r2SCAN predicts that HfTiZnN (space group Cmcm) has a formation energy of -1.18 eV per atom. r2SCAN predicts that Sc(CH3PO3)F·H2O (space group P212121, no. 19) has a formation energy of -1.81 eV per atom.